Calculated properties

crystal & space group & case & theory & result \\
\hline
SrNiCo2O6 & P-31m & temperature: 300 & Boltzmann equation in r²SCAN+U & r2SCAN BTE lattice thermal conductivity at room temperature, averaged over x, y and z 34.45 W m-1 K-1 \\
sodium sulphate-V & - & - & Boltzmann equation in r²SCAN & r2SCAN BTE lattice thermal conductivity at room temperature, averaged over x, y and z 1.84 W m-1 K-1 \\
CsLa2CuSe4 & Cmcm & - & Boltzmann equation in r²SCAN+rVV10 & r2SCAN BTE lattice thermal conductivity at room temperature, averaged over x, y and z 1.95 W m-1 K-1 \\
lutetium oxychloride (LuOCl) & R-3m, rhombohedral & temperature: 300 & Boltzmann equation in r²SCAN+rVV10 & r2SCAN BTE lattice thermal conductivity at room temperature, averaged over x, y and z 12.49 W m-1 K-1; mean relative phonon linewidth at room temperature (dispersion-corrected r2SCAN) 1.1 %; relative coherence contribution to the lattice thermal conductivity at room temperature (BTE, r2SCAN) 1 % \\
BaMg2Ga2N4 & P4/m, tetragonal & temperature: 300 & Boltzmann equation in r²SCAN & r2SCAN BTE lattice thermal conductivity at room temperature, averaged over x, y and z 7.63 W m-1 K-1; lattice thermal conductivity along the least conductive direction at room temperature (r2SCAN) 5.29 W m-1 K-1; κL,max/κL,min (r2SCAN, 300 K) 2.3; r2SCAN average phonon linewidth-to-frequency ratio at room temperature 1.4 %; relative coherence contribution to the lattice thermal conductivity at room temperature (BTE, r2SCAN) 4 % \\
LaLuO2Te & P4/nmm, tetragonal & temperature: 300 & Boltzmann equation in r²SCAN+rVV10 & r2SCAN BTE lattice thermal conductivity at room temperature, averaged over x, y and z 4.60 W m-1 K-1 \\
SrLaGaO4 & I4mm & temperature: 300 & Boltzmann equation in r²SCAN & r2SCAN BTE lattice thermal conductivity at room temperature, averaged over x, y and z 4.07 W m-1 K-1; lattice thermal conductivity along the least conductive direction at room temperature (r2SCAN) 3.85 W m-1 K-1; κL,max/κL,min (r2SCAN, 300 K) 1.1; r2SCAN average phonon linewidth-to-frequency ratio at room temperature 5.3 %; relative coherence contribution to the lattice thermal conductivity at room temperature (BTE, r2SCAN) 11 % \\
KGaSnO4 & C2/m & temperature: 300 & Boltzmann equation in r²SCAN & r2SCAN BTE lattice thermal conductivity at room temperature, averaged over x, y and z 5.45 W m-1 K-1; lattice thermal conductivity along the least conductive direction at room temperature (r2SCAN) 2.20 W m-1 K-1; κL,max/κL,min (r2SCAN, 300 K) 3.3; r2SCAN average phonon linewidth-to-frequency ratio at room temperature 2.4 %; relative coherence contribution to the lattice thermal conductivity at room temperature (BTE, r2SCAN) 7 % \\
strontium iodide (SrI2) & Pnnm, orthorhombic & temperature: 300 & Boltzmann equation in r²SCAN+rVV10 & r2SCAN BTE lattice thermal conductivity at room temperature, averaged over x, y and z 0.57 W m-1 K-1 \\
BaAl2Ge2O8 & R-3, rhombohedral & temperature: 300 & Boltzmann equation in r²SCAN & r2SCAN BTE lattice thermal conductivity at room temperature, averaged over x, y and z 3.88 W m-1 K-1; lattice thermal conductivity along the least conductive direction at room temperature (r2SCAN) 1.73 W m-1 K-1; κL,max/κL,min (r2SCAN, 300 K) 2.9; r2SCAN average phonon linewidth-to-frequency ratio at room temperature 2.2 %; relative coherence contribution to the lattice thermal conductivity at room temperature (BTE, r2SCAN) 8 % \\
strontium metaborate (SrB2O4) & C2/c, monoclinic & temperature: 300 & Boltzmann equation in r²SCAN & r2SCAN BTE lattice thermal conductivity at room temperature, averaged over x, y and z 4.84 W m-1 K-1 \\
double perovskite Ba2LuSbO6 & - & temperature: 300, grain: 20 & Boltzmann equation in r²SCAN & r2SCAN BTE lattice thermal conductivity at room temperature, averaged over x, y and z 5.70 W m-1 K-1; lattice thermal conductivity along the least conductive direction at room temperature (BTE, r2SCAN) 5.70 W m-1 K-1; ratio of maximum to minimum directional lattice thermal conductivity at room temperature from the Boltzmann transport equation with the r2SCAN functional 1.00; mean ratio of phonon line width to phonon frequency at room temperature (DFT-BTE, r2SCAN) 1.9 %; relative coherence contribution to the lattice thermal conductivity at room temperature (BTE, r2SCAN) 5 %; lattice thermal conductivity κL at room temperature with 20 nm grains (r2SCAN) 3.1 W m-1 K-1 \\